Calculated properties

PBE0-D3(BJ)//ωB97X-D3(BJ) gives the gas-phase ion-pair formation e⁻ + InMe(NH3) → InMe⁻ + NH3⁺ + e⁻ (remark: not checked against measurements) a 0 K thermochemical threshold energy of 10.13 eV. PBE0-D3(BJ)//ωB97X-D3(BJ) predicts that gaseous NFCl⁻ (triplet, in loosely held pieces, anion of: chlorofluoronitrogen) (remark: a ground state's spin is unsure) has a singlet–triplet splitting ΔEST (singlet minus triplet, no ZPE) of 0.24 eV. HSE06 + Boltzmann transport with a constant relaxation time gives CrSi2-type HfSn2 (r2SCAN lattice parameters and atomic positions) (remark: the same calculation in r2SCAN missed its lab check on Hall coefficients for a constant mean free path; the mean Hall coefficient's sign depends on the scattering that is assumed) a normal Hall coefficient at 295 K (low field along a, negative for n-type conduction) of -1.66 ×10⁻¹⁰ m³/C, a weak-field ordinary Hall constant at 295 K for a c-axis field (positive if hole-like) of -0.791 ×10⁻¹⁰ m³/C and a direction-averaged ordinary low-field Hall coefficient RH at 295 K (negative for electrons) of -1.37 ×10⁻¹⁰ m³/C. r2SCAN-D4//ωB97X-D3(BJ) gives the gas-phase dissociative electron attachment e⁻ + Sc(MeCp) → Sc + MeCp⁻ (remark: not checked against measurements) a 0 K thermochemical threshold energy of 2.33 eV. RPBE predicts that a pseudomorphic Pd monolayer on W(110) (remark: the added element's arrangement is assumed) has a vacuum work function of 4.19 eV. r2SCAN+rVV10//rev-vdW-DF2 gives Ir(CH3)(CO)3 on the Al/Ir-terminated (110) surface of IrAl (remark: the same calculation in rev-vdW-DF2 missed its lab check; some starts fell apart, so it may be short-lived) a formation energy (reference phases: Ir(s), CH4(g), H2O(g), H2(g)) of 4.77 eV. binary-encounter-Bethe (BEB) theory on Hartree-Fock orbitals with an ωB97M-V threshold gives gaseous SiH(NHtBu)2 (name: bis(tert-butylamido)hydridosilicon) (remark: not checked against measurements) a total cross section for ionization by electron impact at 8 eV of 0.311 Å², a total cross section for ionization by electron impact at 10 eV of 0.711 Å², a total cross section for ionization by electron impact at 12 eV of 1.41 Å², a total cross section for ionization by electron impact at 15 eV of 3.57 Å², a total cross section for ionization by electron impact at 20 eV of 9.76 Å² and a total cross section for ionization by electron impact at 30 eV of 19.2 Å². PBE0-D3(BJ) gives gaseous Zr(iPr)4 a coordination bond length Zr-C, central atom to ligand of 2.233 Å, an IAO charge on the central Zr of 1.42 e and a Bader charge of the central Zr atom of 2.14 e. r2SCAN ΔSCF on r2SCAN+rVV10 geometries gives a surface Co atom (bonded to 9 Co, and to O of the adsorbate; 0.2 Å above the adsorbate-free surface's top heavy atom) beside intact adsorbed HCOOH on bare Co(0001) (coverage 1.19 per nm²) (remark: about the mean of a spin-split line) a Co 2p3/2 binding energy shift relative to the substrate peak of -0.13 eV, an initial-state contribution to the Co 2p3/2 core-level shift relative to the substrate peak of -0.17 eV and a final-state term of ΔEB(Co 2p3/2) relative to the substrate peak of 0.04 eV. PBEsol (partly with r2SCAN force constants) + T-matrix and Boltzmann transport predicts that a Ba-on-Si substitution (Ba_Si) in 3C-SiC (defect density 1e20 cm-3, +2 charge state, 4 unpaired spins, electron-phonon scattering not included) (remark: the same calculation in r2SCAN missed its lab check on dopants that give free carriers; the defect's scattering is probably a little low; leaves out scattering by the defect's spin or reorientation) has a mean phonon-defect scattering rate τ⁻¹ at 2 THz from the force-constant perturbation VK alone of 1.1 ns⁻¹, a mean phonon-defect scattering rate τ⁻¹ at 3 THz from the force-constant perturbation VK alone of 7.8 ns⁻¹, a mean phonon-defect scattering rate τ⁻¹ at 4 THz from the force-constant perturbation VK alone of 49 ns⁻¹, a mean phonon-defect scattering rate τ⁻¹ at 6 THz from the force-constant perturbation VK alone of 260 ns⁻¹, a mean phonon-defect scattering rate τ⁻¹ at 8 THz from the force-constant perturbation VK alone of 160 ns⁻¹ and a mean phonon-defect scattering rate τ⁻¹ at 12 THz from the force-constant perturbation VK alone of 80 ns⁻¹. rev-vdW-DF2 predicts that splitting of chemisorbed SiBrI3 into adsorbed SiBrI2 and an iodine adatom on Si-terminated C54-type TiSi2(111) has a breaking Si-I bond distance at the TS of 2.63 Å, an imaginary frequency of the transition state (magnitude, rigid slab) of 19 1/cm, a net adsorbate charge at the transition state from Bader analysis of -0.25 e and a zero-point energy correction to the forward activation energy of -0.02 eV. rev-vdW-DF2 predicts that the reaction Mo(CH2CHCH2)Cp(CO)2* → Mo(CH2CHCH2)Cp(CO)* + CO* on Mo(110) precovered with 1.1 (Cp) per nm² (1.75 nm² of surface per periodic cell) has a breaking Mo-C bond distance at the TS of 2.81 Å, an imaginary frequency of the transition state (magnitude, rigid slab) of 154 1/cm, a net adsorbate charge at the transition state from Bader analysis of -2.87 e and a zero-point energy correction to the forward activation energy of 0.00 eV. LC-ωPBE predicts that a C dangling bond back-bonded to three Si atoms near the interface of SiO2 on the polar (0001) and (000-1) faces of 4H-SiC (0.8 Å into the 4H-SiC from interface 2, the C face, (000-1), of 4H-SiC against SiO2, total charge 0, reaction: among the atoms of C• + HCl, a step that breaks Cl-H and forms Si-Cl and O-H) (remark: one path at one site in one model; a more direct path may be much lower; not checked against measurements) has an energy of the transition state with respect to the neutral dangling bond plus free HCl of 2.02 eV. r2SCAN-D4/SMD//B3LYP-D4 with no outer waters and a literature proton hydration energy gives the loss of H⁺ from the neutral complex [NbF4(OH)(H2O)] to give [NbOF4(H2O)]⁻ in water (remark: the same calculation in ωB97M-V/SMD missed its lab check; the method's mean absolute error on like measurements is 4.0 log units) a pKa (25 °C) of -5.0. ωB97M-V//ωB97X-D3(BJ) gives gaseous CuCp2 (name: bis(cyclopentadienyl)copper) (remark: not checked against measurements; the double hybrid and the other functionals disagree) an EA (adiabatic, to the rearranged anion) of 2.18 eV. transition-state theory on optB88-vdW//r2SCAN+rVV10 predicts that H2 adsorbed on AlN(0001) surface (3/4 ML NH2 + 1/4 ML NH3 atop Al) bearing N-MoOCl3* formed from N-H* and MoOCl4 with release of HCl (cell footprint 1.00 nm²) (remark: not checked against measurements; the polar slab has an unscreened field; the precursor's own reaction is doubtful; the reference surface relaxed to a lower form) has an Ea(molecular desorption, 250 °C) in the Arrhenius rate law of 0.00 eV, a decadic logarithm of the molecular desorption rate constant in s⁻¹ at 150 °C of 12.4, a decadic logarithm of the molecular desorption rate constant in s⁻¹ at 250 °C of 12.5, a decadic logarithm of the molecular desorption rate constant in s⁻¹ at 350 °C of 12.5 and a decadic logarithm of the molecular desorption rate constant in s⁻¹ at 450 °C of 12.4. harmonic transition-state theory on r2SCAN+rVV10//rev-vdW-DF2 gives the Rh(111) surface reaction Cp + O → cyclo[CCHCHCHCH] + OH (all species adsorbed) (remark: the same calculation in rev-vdW-DF2 missed its lab check on barriers; the slab's lower magnetic state isn't used) a log10 of the forward rate constant in s⁻¹ at 200 °C, per site at unit coverages of -4.6, a log10 of the forward rate constant in s⁻¹ at 300 °C, per site at unit coverages of -1.4, a log10 of the forward rate constant in s⁻¹ at 400 °C, per site at unit coverages of 0.8 and a log10 of the reverse rate constant in s⁻¹ at 300 °C, per site at unit coverages of 5.9. LAK on r2SCAN geometries predicts that an O atom (neighbours Ga at 1.81 Å (which has 4 O), Zn at 1.99 Å (4 O), Zn at 2.01 Å (3 O); 2.86 Å from the defect) at an O vacancy holding one H (charge 0; as H on metal; the missing O was bonded to 1 Ga and 3 Zn; nearest metals Ga at 1.9 Å, Zn at 2.4 Å, Zn at 2.6 Å, Ga at 2.8 Å and Zn at 2.9 Å) in a-Ga-Zn-O (cation ratio Ga:Zn = 1:1) (remark: not checked against measurements; a learned potential made the glass; this form is never the stable one in HSE06) has a Fermi contact coupling A_iso of ¹⁷O of -48.0 MHz, a ¹⁷O HFC tensor principal value of least magnitude of -35.5 MHz, a principal ¹⁷O HFCC (middle in magnitude) of -35.8 MHz and a principal ¹⁷O HFCC (largest in magnitude) of -72.6 MHz. scalar-relativistic MP2 gives an isolated neutral Kr–Ru atom pair (lowest state found, impact parameter b = 0, vs. Ecm) (remark: not checked against measurements) a minimum approach distance at an energy of 3000 eV of 0.4636 Å. HSE06 on r2SCAN+rVV10 geometries predicts that monoclinic (P21/c) Hf0.25Zr0.75O2 with uncompensated vacancies on 6.25% of the O sites (stress-free, one quasi-random Zr24Hf8O60 cell) (remark: not checked against measurements) has an energy above the polar orthorhombic phase (Pca2_1) of -51.3 meV per formula unit. RPBE//rev-vdW-DF2 predicts that the reaction chain-C6* → 2 CCC* on Ru(10-15) (chain-C6: a chain of bare carbon atoms) has an ETS − EIS, with the adsorbed reactant as initial state of 1.02 eV. LAK on r2SCAN geometries gives a Ga atom (neighbours O at 1.80, 1.82 and 1.91 Å; H at 1.63 Å; nearest metal Zn at 3.13 Å; 1.63 Å from the defect) at an O vacancy holding two H (charge 0; as two H on metals; the missing O was bonded to 2 Ga and 1 Zn; nearest metals Zn at 1.8 Å, Ga at 2.0 Å, Ga at 2.2 Å, In at 3.6 Å and Zn at 3.7 Å) in a-InGaZnO4 cooled at a rate of 270 × 10¹² K/s (remark: such values missed their lab check; a learned potential made the glass; includes a lasting rearrangement of the glass) a ⁷¹Ga quadrupole coupling C_Q (eQV_zz/h) of -14.4 MHz and an asymmetry parameter of the nuclear quadrupole interaction of 0.88. detailed balance with unit sticking on rev-vdW-DF2 predicts that AlH2Cp adsorbed on Al/Co-terminated CoAl(110) (remark: this method missed its lab check on binding energies) has a desorption rate constant at 200 °C, log10(k/s⁻¹) of -21.9, a desorption rate constant at 300 °C, log10(k/s⁻¹) of -14.7 and a desorption rate constant at 400 °C, log10(k/s⁻¹) of -9.7. r2SCAN on r2SCAN+rVV10 geometries gives one Kr atom in amorphous SiO2 of low density (at one cell's bottleneck, in a ring of 10 Si and 10 O atoms, centred 2.87 Å from the nearest atom of the undisturbed glass, closest contact Kr to O 3.01 Å) (remark: not checked against measurements; the glass is a bond-switching model) a permeation energy barrier ΔE_perm (top of the easiest pathway through the glass, with the free gas as zero) of 0.24 eV and an overall diffusion barrier along the optimal minimum-energy path (MEP) through the glass, referenced to the lowest-energy site of 0.33 eV. r2SCAN + Kubo-Greenwood on PBEsol geometries gives randomly placed Al vacancies in Al3Lu (space group Pm-3m) (5.8 per 100 lattice sites, or 8% of the Al sites, atoms at rest, averaged over directions) (remark: not checked against measurements) a ρ0 of 67.3 micro-ohm cm and a ρ_res/c (c = defect concentration) of 12 μΩ cm per % of sites. r2SCAN+rVV10 predicts that polar o-HfO2 (011) (bulk Pmn2_1, free-standing slab, 5 cation layers) (indexed on a 3.4 × 5.1 × 3.8 Å cell, 1×2 cell, with 1 × (O²⁻ added on the positive face and O²⁻ taken off on the negative face) per 87 Å² cell) (remark: not checked against measurements; it may have no barrier to the lower form; only metastable) has a mean Bader charge of the cations in cation layer 1 from the face the polarization points toward of 2.64 e, a mean Bader charge of the cations in cation layer 2 from the face the polarization points toward of 2.65 e, a mean Bader charge of the cations in cation layer 3 from the face the polarization points toward of 2.66 e, a mean Bader charge of the cations in cation layer 4 from the face the polarization points toward of 2.66 e and a mean Bader charge of the cations in cation layer 5 from the face the polarization points toward of 2.63 e. r2SCAN+SOC predicts that Nb2OsB2 (space group P4/mnc) (r2SCAN structure) has a ρλ along the a axis at constant λ of 22.0 ×10⁻¹⁶ Ω m², a ρλ along the c axis at constant λ of 16.9 ×10⁻¹⁶ Ω m² and a resistivity-mean free path product ρλ in the constant-λ approximation (from the orientationally averaged conductivity) of 20.0 ×10⁻¹⁶ Ω m². r2SCAN+rVV10 gives pseudomorphic Ta on Au(100) (2 monolayers) a WF of 4.99 eV, a shortest interfacial bond length to substrate Au of 2.88 Å, a q_Bader per atom (first layer) of 0.64 e, an abs(μ_spin) per atom (Hirshfeld, top layer) of 0.00 μB and a surface d-band center vs. EF, top layer of 1.00 eV. rev-vdW-DF2 predicts that the Si-terminated PtSi(011) surface with adsorbed I atoms (lattice axes b < a < c) (1.58 nm² of surface per periodic cell) (remark: not checked against measurements; at best metastable in rev-vdW-DF2; lies above a mixture of thinner and denser layers in rev-vdW-DF2) has an average formation energy per adsorbate at a coverage of 8.2 nm⁻², relative to gas-phase I2 of -1.01 eV. r2SCAN+rVV10//rev-vdW-DF2 gives the reaction MoF* → Mo* + F* on Si-terminated tetragonal MoSi2(112) precovered with 12.1 F per nm² (1.24 nm² cell) (remark: the same calculation in rev-vdW-DF2 missed its lab check on clean surfaces' barriers; the surface itself rearranges; the barrier may be too high, as the path starts above the reactants' lowest state; the layer rearranges into a higher form than its reference, and a lower one may exist; may include a further rebuilding of the surface) an ETS − EIS, with the adsorbed reactant as initial state of 2.25 eV. rev-vdW-DF2 predicts that Ta((CH3)3CN)(NH2) adsorbed on N-terminated ε-TaN(10-11) (remark: this method missed its lab check) has a formation energy (reference phases: Ta(s), CH4(g), NH3(g), H2(g)) of -0.21 eV. rev-vdW-DF2 gives CHCC* → CCC* + H* on the Si-terminated TaSi2(10-12) surface (remark: the surface itself rearranges) a breaking C-H bond distance at the TS of 1.70 Å, an imaginary frequency of the transition state (magnitude, rigid slab) of 1023 1/cm, a net adsorbate charge at the transition state from Bader analysis of -2.94 e and a zero-point energy correction to the forward activation energy of -0.17 eV.